According to BEEF-vdW, a Na_Ca center in antiperovskite Ca3TlN (1 in 24) (remark: doubtful) has a D(E) averaged from about 0.4 eV below to about 0.4 eV above E$_F$ of 0.665 states/eV per atom.
According to PBEsol+D3(BJ), a Zn dopant on a Li site (Zn$_{\mathrm{Li}}$) in LiBaSb (P6$_3$/mmc, #194) (substituted fraction x = 1/8) has a calculated occupied-unoccupied gap of 0.000 eV.